{"compound": "initially bare 4H-SiC(11-20), after adsorbing 0.9 HBr per nm²", "system": "1.07 nm² cell", "method": "r2SCAN+rVV10", "number of broken back bonds in the cell": 0}
{"compound": "amorphous gallium-zinc oxide (1:2 Ga:Zn)", "system": "Ga atom (bonded to 4 O; 2.97 Å from the defect) at an O vacancy holding one H (charge +1; as H on metal; the missing O was bonded to 2 Ga and 1 Zn; nearest metals Ga at 2.1 Å, Zn at 2.3 Å, Ga at 2.4 Å, Ga at 3.0 Å and Zn at 3.2 Å)", "method": "HSE06 on r2SCAN geometries", "remark": "such values missed their lab check; a learned potential made the glass; includes a lasting rearrangement of the glass", "quadrupole coupling C_Q of ⁷¹Ga [MHz]": 7.7}
{"compound": "hydroxylated monoclinic HfO2 (001) facet with 7.6 μ-OH groups per nm²", "system": "N atom (bonded to N) of intact adsorbed N2O, adsorbed at an areal density of 0.95/nm²", "method": "PBEsol ΔSCF on r2SCAN+rVV10 geometries", "remark": "not checked against measurements; less sure, as electrons probably drifted into a level that the hole pulls down", "core-level N 1s binding-energy shift (relative to N bonded to N in gaseous N2O) [eV]": -1.25}
{"compound": "clean a-Al2O3", "system": "reaction AlCl3(PMe3)* + PMe3(g) → AlCl3(PMe3)2* at a top Al atom (originally bonded to 3 O), surface unit cell of 1.11 nm²", "method": "RPBE//r2SCAN+rVV10", "remark": "not checked against measurements; a state may be metastable; crowded by its periodic images; one patch of a glass that a learned potential made", "reaction energy of the ligand's uptake [eV]": 0.72}
{"compound": "elementary step SiHCl3* → SiHCl2* + Cl* on Mo3Si(110) (Si termination) with N(CH3)2 pre-adsorbed at 3.7 per nm²", "system": "1.35 nm² surface supercell", "method": "harmonic transition-state theory on r2SCAN+rVV10//rev-vdW-DF2", "remark": "the same calculation in rev-vdW-DF2 missed its lab check on clean surfaces' barriers; the barrier may be too high, as the path starts above the reactants' lowest state; the search may have missed a lower arrangement of the layer; a lower path may have been missed; DFT didn't follow the whole path", "log10 of the forward rate constant in s⁻¹ (200 °C)": 0.1, "log10 of the forward rate constant in s⁻¹ (300 °C)": 2.1, "log10 of the forward rate constant in s⁻¹ (400 °C)": 3.5, "log10 of the reaction probability per collision from the gas (300 °C, if the layer doesn't block it)": -10.9}
{"compound": "a free-standing (111) film of 6 cation layers cut from monoclinic (P21/c) ZrO2", "system": "bare, doped with 2 Al for Zr and 1 O vacancy per 49 Å² cell, dopants in the middle layers", "method": "r2SCAN+rVV10", "remark": "not checked against measurements", "mean effective coordination number of Al": 4.9, "mean bond length of Al [Å]": 1.879, "mean Bader charge of Al [e]": 2.50, "shortest distance from Al to Al [Å]": 2.88, "shortest distance from Al to O vacancy [Å]": 2.31, "mean change in the bond vectors far from the dopants [Å]": 0.05}
{"compound": "bare θ-TaN(0001), ending in Ta", "system": "ordered monolayer of the carboxylic acid C13H26O2 (R-COOH → RCOO* + ½ H2, R = dodecyl)", "method": "rev-vdW-DF2", "remark": "not checked against measurements; the uncoated surface has a lower, rebuilt form; a small difference, which magnifies errors; at one density or more, a carboxylate has bent over, and binds through its carbon too", "reaction energy per added molecule (on going from 3.84 to 4.48 per nm², negative if favourable) [eV]": -3.4, "reaction energy per added molecule (on going from 4.48 to 5.38 per nm², negative if favourable) [eV]": -2.0}
{"compound": "rutile TiO2 with 2 Al for Ti and 1 Mo for Ti in 8 formula units", "system": "lowest arrangement found, stress-free, space group Imm2, the ideal rutile cell's axes a ≤ b, single domain at 0 K and fixed strain", "method": "LDA", "remark": "the same calculation in r2SCAN+rVV10 missed its lab check; functionals give different space groups; the cell is polar, so this may be a frozen ferroelectric's response; undoped rutile TiO2 comes out much too soft", "permittivity between fields of ±1 MV/cm (along b)": 102, "polarization induced by 1 MV/cm (along b, in the stiffer sense) [μC/cm²]": 8.18, "energy density stored at 1 MV/cm (along b, in the stiffer sense) [J/cm³]": 3.72, "polarization induced by 1 MV/cm (along b, in the softer sense) [μC/cm²]": 9.68, "energy density stored at 1 MV/cm (along b, in the softer sense) [J/cm³]": 4.75}
{"compound": "SnS-type monolayer PbSnSe2 with Sn and Se in the upper half and Pb and Se in the lower half", "system": "structure relaxed starting from a polar configuration", "method": "LDA", "remark": "not checked against measurements; it has no polar well", "lattice constant along the armchair axis [Å]": 4.244, "lattice constant along the zigzag axis [Å]": 4.243, "thickness between its outer atomic planes [Å]": 2.76, "polar displacement of the metals along the armchair axis [Å]": 0.031, "electrostatic potential step (vacuum above minus below) [V]": -0.470}
{"compound": "gas-phase reaction Ta(CH3)2(OH)Cl2 + H2O → Ta(CH3)(OH)2Cl2 + CH4", "method": "ωB97M-V//ωB97X-D3(BJ)", "remark": "this method missed its lab check on transition metals' reaction enthalpies", "reaction enthalpy at 298 K [kJ/mol]": -147.1, "Gibbs energy of reaction at 100 °C and 1 bar [kJ/mol]": -140.8, "Gibbs energy of reaction at 200 °C and 1 bar [kJ/mol]": -139.1, "Gibbs energy of reaction at 300 °C and 1 bar [kJ/mol]": -137.5, "Gibbs energy of reaction at 400 °C and 1 bar [kJ/mol]": -135.7}
{"compound": "Sb2Te3", "system": "recoiling Te atom, tetradymite structure, bonded to 6 Sb, 140-atom cell at 0 K, at r2SCAN+rVV10's lattice, kicked along [0.07 -1 0.93 0.13], 47° from pointing at a bonded neighbour, on a line that passes 1.9 Å from the Te atom 4.0 Å ahead, one trajectory after a recoil of 13.1 eV", "method": "HSE06 on r2SCAN geometries", "remark": "not checked against measurements", "potential energy over the perfect crystal's (at the trajectory's highest frame) [eV]": 9.20}
{"compound": "(10-10) surface of AlN with one NH2 group bonded to each outermost aluminum and one hydrogen atom to each outermost nitrogen", "system": "band of the symmetric N-H stretch of hydrogen-bonded NH2 bonded to Al and Hf (one mode per cell) at the reacting site after the step N-H* + N-Hf(NH2)3* → (N)2Hf(NH2)2* + NH3 (earlier: HfCl4 binds at N-H and loses Cl as HCl, then NH3 replaces the grafted group's Cl with NH2, releasing HCl (three times)), 0.9 nm² supercell", "method": "rev-vdW-DF2", "remark": "the product may have lower forms", "harmonic wavenumber [cm-1]": 3181}